Calculated properties

Calculations on sulfur at the Σ9 (221)[1-10] symmetric tilt grain boundary in fcc iridium (substituted for Ir where the boundary is most open, one solute atom per 0.89 nm² of grain boundary) with r2SCAN meta-GGA (remark: this method missed its lab check; the solute relaxes over 1 Å off that site) yield a dopant or impurity segregation energy, bulk Ir substitutional site as zero (negative if trapped) of -1.55 eV.